Simulation summary

With rSCAN, we obtain for BaNiAs in P-6m2 a V/N of 24.0 A^3/atom.
Calculations on W2TiMoTe8 (tungsten titanium molybdenum telluride) in Pmm2 with r²SCAN+rVV10 (remark: without LO-TO splitting) yield a highest Γ-point phonon frequency of 278 cm^-1.
With DFT-HSE06, we obtain for Ag2CaSnSe4 (silver calcium tin selenide) in I-42m a formation energy per atom of -0.75 eV atom⁻¹.
With DFT-r2SCAN, we obtain for Al5Ga2P4Sb3 in R3m a lowest Γ-point phonon frequency excluding acoustic modes (imaginary reported as negative) of 36.32 cm^-1.
With AM05+U, we obtain for O11Sb2Ti4 in C2/m a calculated bandgap energy of 2.24 eV.
With DFT-HSE06, we obtain for Ba2Cu3AgO4 (barium copper silver oxide) in C2/m a minimum first-shell distance around Ba of 2.571 Å and a longest Ba bond length in the first coordination shell of 3.053 Å.
With DFT-r2SCAN, we obtain for HfSnO4 in Pmmm a unit cell dimension a of 3.206 Å, a lattice parameter b of 6.795 Å, a unit-cell parameter c of 6.802 Å, a density ρ of 8.096 g/cm3 and a mean nearest-neighbor separation of 2.073 Å.
With DFT-r2SCAN, we obtain for AsBiCa4O in I4mm a V/N of 24.8 A^3/atom.
With optB88-vdW, we obtain for Ge2HfO8Zr in I-4m2 a calculated bandgap energy of 4.36 eV.
With GFN1-xTB (tight binding), we obtain for InAl2P3 (indium aluminum phosphide) in I-4m2 (under uniaxial strain of +3% in the [001] direction, other dimensions fixed) a strain energy Es of 5.964 meV/atom and a uniaxial tensile stress (negative in compression) of 2.736 GPa.
With DFT-PBEsol, we obtain for MoZn3Ga3 in R-3m (remark: without LO-TO splitting) a highest Γ-point phonon frequency of 283 cm^-1.
With HISS+SOC, we obtain for HfN2STi in I4mm a V/N of 18.0 A^3/atom.